perovskite phase of LaInO3, Pnma symmetry, zero-stress reference cell, pseudo-cubic basis c ≥ b ≥ a, single domain, fixed-cell response at 0 K; LDA; static permittivity along a: 28.6; static permittivity along b: 22.7; static permittivity along c: 22.7
Ruddlesden-Popper phase Sr3Hf2O7, stress-free, space group Cmc21, the ideal Ruddlesden-Popper cell's axes a ≤ b, single domain at 0 K and fixed strain; r2SCAN+rVV10 with PBEsol's Born charges and ε∞ (remark: not checked against measurements); static permittivity along a: 27.5; static permittivity along b: 27.5; static permittivity along c: 16.8
perovskite NdLuO3, stress-free, space group Pnma, pseudocubic axes a ≤ b ≤ c, single domain at 0 K and fixed strain; GGA-PBEsol; static permittivity along a: 23.1; static permittivity along b: 23.1; static permittivity along c: 29.0
perovskite phase of BiScO3, T = 0 K, single domain, constant-strain conditions, stress-free R3c geometry, pseudo-cubic c ≥ b ≥ a; LDA (remark: not checked against measurements; the cell is polar, so this may be a frozen ferroelectric's response); static permittivity along a: 40.0; static permittivity along b: 40.1; static permittivity along c: 40.1
perovskite phase of SrTiO3, (111) film at +1% biaxial strain, space group Cc, pseudocubic axes a ≤ b ≤ c, single domain at 0 K and fixed strain; r2SCAN+rVV10 with its own Born charges and ε∞ (remark: this method missed its lab check; a very soft mode makes the permittivity uncertain normal to the film; functionals disagree over twofold along one direction; functionals disagree on how polar it is; the cell is polar, so this may be a frozen ferroelectric's response; omits the quantum motion that keeps real SrTiO3 non-polar); static permittivity along a: 168; static permittivity along b: 355; static permittivity along c: 290
Ruddlesden-Popper Ba3Hf2O7, (001) film at 0% biaxial strain, space group I4/mmm, the ideal Ruddlesden-Popper cell's axes a ≤ b, single domain at 0 K and fixed strain; r2SCAN+rVV10 with its own Born charges and ε∞ (remark: not checked against measurements); static permittivity along a: 30.6; static permittivity along b: 30.6; static permittivity along c: 20.2